Computed values

According to r²SCANh, Na2MgS2 in Ibam (remark: the crystal is unstable) has a span of the voltage stability range referenced to Na of 1.22 V.
At the PBEsol level, MnNbGe in P-62m shows a bulk modulus B of 183 GPa.
According to r²SCAN+rVV10, GaAg3I4 in P2 has an average volume per atom of 32 Å³ per atom.
At the r²SCAN+U level, MnGeSbO6 in Pmn21 shows an enthalpy of formation of -1.8 eV atom⁻¹.
At the r2SCAN level, the (111) surface plane of CaNaSb in P4/nmm shows a surface energy of 0.5 J m⁻².
According to r2SCAN, RhSc2 in P4/mmm has an enthalpy of formation of -0.7 eV atom⁻¹.
At the r²SCAN+rVV10 level, Rh2SiSe5 in Pbam shows a ρ_calc of 6.25 g/cm³, a ΔE vs. competing phases of -30 meV/atom and a cohesive energy of the solid of 4.32 eV atom⁻¹.
At the r2SCAN level, Heusler TiCo2Ge shows a shear modulus of elasticity of 99 GPa and an elastic modulus (E) of 256 GPa.
At the r2SCAN level, the (130) surface plane of Co4LaB4 in P42/n (no spin) shows an electron work function of 4.0 eV.
According to r²SCAN+rVV10, InGaSnGe2Te in Pmma has an enthalpy of formation of -0.1 eV atom⁻¹.
According to r2SCAN, GaTh2P in Cmcm has a shear modulus of elasticity of 48 GPa and an elastic modulus (E) of 124 GPa.
According to r2SCAN, CdAl2GeP4 in I-4 has an enthalpy of formation of -0.4 eV atom⁻¹.
At the r2SCAN level, Gd2La6O11 in Pm shows an average volume per atom of 17 Å³ per atom.
According to PBEsol+DMFT at 600 K with a fixed double counting, Fe2NiSe3 in Pmmn (double counting: fixed, kelvin: 600) has a smaller of the magnetic-ion shares of the valence and conduction band edge states in DMFT, taken as 0 when no gap exists or a wide band sets it of 0.00 %.
At the r2SCAN level, scheelite-type ZrSiO4 shows a ρ_calc of 5.15 g/cm³, a ΔE vs. competing phases of 69 meV/atom and a cohesive energy of the solid of 6.97 eV atom⁻¹. Measurements on it find a density of 5.19 g/cm³ (scheelite type).
According to r²SCAN+rVV10, BiYPb3Se3 in Pm-3m has a bulk modulus B of 56 GPa.
According to r2SCAN, YZn4Ge2 in Cmc21 has a ρ_calc of 6.50 g/cm³, a ΔE vs. competing phases of 58 meV/atom, a cohesive energy of the solid of 2.84 eV atom⁻¹ and a total density of states (TDOS) at EF of 0.22 per eV per atom.
According to r2SCAN, SrBa3O3 in C2/m has a ρ_calc of 4.69 g/cm³, a ΔE vs. competing phases of 51 meV/atom, a cohesive energy of the solid of 4.73 eV atom⁻¹ and a total density of states (TDOS) at EF of 0.13 per eV per atom.
According to r²SCAN+rVV10, Mo3SnSiN5 in P1 has an enthalpy of formation of -0.7 eV atom⁻¹.
According to r²SCAN+rVV10, Zn3Ag2SiAs4 in P-3m1 has a net magnetic moment μ of 0.0 Bohr magnetons per atom.
At the r2SCAN level, SrCaAgF5 in P21/c shows a ρ_calc of 4.73 g/cm³, a ΔE vs. competing phases of 59 meV/atom and a cohesive energy of the solid of 4.81 eV atom⁻¹.
At the r²SCAN+rVV10 level, Si3As2S3 in Cmc21 shows a ρ_calc of 3.17 g/cm³, a ΔE vs. competing phases of 60 meV/atom and a cohesive energy of the solid of 4.14 eV atom⁻¹.
According to r2SCAN, the (113) surface plane of Al8Cr2Mo in C2/m has an electron work function of 4.4 eV.
At the PBEsol+DMFT at 600 K with a fixed double counting, paramagnetic level, MnTi6As in Pm-3 (double counting: fixed, bands: pbesol, kelvin: 600) shows a DMFT spectral gap in the paramagnetic state of 0.0 eV, an effective mass enhancement from dynamical mean-field theory of 1.72, a Sommerfeld parameter γ per f.u. in dynamical mean-field theory (DMFT) of 61.9 mJ/(mol K²), a long-time μ_loc (DMFT) of 1.77 μ_B and an equal-time local moment from DMFT of 2.65 μ_B.